Simulation summary

With r²SCAN, we obtain for GeVS2 (No. 194) a V quadrupolar coupling magnitude of 4.33 MHz, a highest ν_NQR(V) of 0.928 MHz, a zz component of the S electric-field-gradient tensor in its principal axis system of 1.43 ×10²¹ V/m², a (V_xx − V_yy)/V_zz at the S site of 0.00, a S quadrupolar coupling magnitude of 2.40 MHz and a highest ν_NQR(S) of 1.20 MHz. Calculations on InPO4·2H2O (No. 14) with r2SCAN + spin-orbit coupling yield a r2SCAN-calculated gap including spin-orbit effects of 4.82 eV.